DFT results

According to r²SCAN, a slab cut parallel to the (100) plane of Nb2Au (thickness ~8 Å, Ta replacing the outermost Nb atoms) has a workfunction of 3.82 eV.
At the GGA-PBEsol level, Ni substituting for Ge in A15 Mo3Ge (space group Pm-3n) (25% Ni) shows a N(E) within ~0.4 eV of EF of 0.582 states/eV per atom.
At the mBEEF level, the (100) facet of tetragonal SrMgPdSi2 (space group I-4m2) (t_film = 6.3 Å) shows a N(E) within ~0.2 eV of EF of 0.400 states/eV per atom.
According to r²SCAN, the (10-10) facet of hexagonal CaNi2 (space group P63/mmc) (t_film = 8.6 Å) has a N(E) within ~0.2 eV of EF of 1.208 states/eV per atom.
At the BEEF-vdW level, Ti3Nb3Ir2 (space group Pmm2) shows a N(E) within ~0.4 eV of EF of 0.916 states/eV per atom.
According to GGA-PBEsol, S substituting for N in CsCdN3O6 (space group R3) (8.33% S) has a M_tot per cell of 1 μ_B and a largest atomic spin magnetic moment of 0.157 μ_B.
According to r2SCAN+D3(BJ), a 2D sheet of trigonal Mn2CoO6 (space group P-31m) (2L) has a magnetic moment per atom of 0.78 Bohr magnetons per atom.
According to r2SCAN+D4, a neutral Cl vacancy (2-fold site) in Cd3AsCl2Br (space group Pm) (28-atom cell) has a M_tot per cell of 1 μ_B and a largest atomic spin magnetic moment of 0.147 μ_B.